1. Ce2FeNiN (#123): DFT (PBEsol) density of states within about 0.2 eV of the Fermi level 1.949 states/eV per atom, shear modulus (Hill average) 30.17 GPa, Young's modulus (Hill average) 83.98 GPa, elastic constant C11 197.4 GPa, elastic constant C12 73.73 GPa, elastic constant C13 75.58 GPa